Simulation summary

formula, symmetry, method, calculated band gap [eV], lab value
AgSi₁₅C₁₆, "I-43m, #217", DFT-HSE06, 1.1, -
Li₄Sr₃Ge₂N₆, "C2/m, #12", DFT-r2SCAN, 2.7, -
MgHg₃Te₄, "P-43m, #215", G0W0 with spin-orbit coupling, 0.6, -
SrThP₂, "P6₃/mmc, #194", DFT-HSE06, 0.9, -
SiSeS, "P2₁/c, #14", DFT-HSE06, 3.7, -
GaAl₇O₁₂, "R-3, #148", DFT-HSE06, 7.5, -
Ag₇Cd₄NiGe₄S₁₆, "P1, #1", r2SCANh, 1.1, -
Sb₈Te₉, "R-3m, #166", rev-vdW-DF2, 0.0, -
Li2Se2, P-1, DFT-r2SCAN, 0.9, -
Mn₇InN₂, "P4/mmm, #123", DFT-r2SCAN, 0.0, -
Ag₂CdGeS₄, "Pmn2₁, #31", an optimally tuned hybrid with spin-orbit coupling, 2.1, Ag2CdGeS4 (orthorhombic): band gap = 2.32 eV
SrLa4Si3O13, P-3, DFT-HSE06, 6.5, -
Be16Si16BiAs31, C2, r2SCANh, 1.6, -
NiPt₁₅Se₁₆, "Fmmm, #69", DFT-HSE06, 0.9, -
cotunnite HfO₂, "Pnma, #62", DFT-HSE06, 5.0, HfO2 (phase not stated): band gap = 5.8 eV
CsLiUF₈, "I-4, #82", DFT-r2SCAN, 3.1, -
In₄Sb₂S₉, "P2₁/m, #11", HSE06+D3, 2.2, -
K₆OI₄, "R-3c, #167", DFT-HSE06, 3.1, -
Cu₃Te₂, "P4mm, #99", DFT-r2SCAN, 0.0, -
LiGaSnSe4, I-4, an optimally tuned hybrid with spin-orbit coupling, 3.0, -
MgZn₇In₈P₈S₈, "P1, #1", DFT-HSE06, 1.8, -
ScMgNi, Cmcm, DFT-r2SCAN, 0.0, -
Ba₈ScZr₇O₂₄, "Pm-3m, #221", r2SCAN0, 0.0, -
Ca4IrO6, R-3c, DFT-HSE06, 1.3, -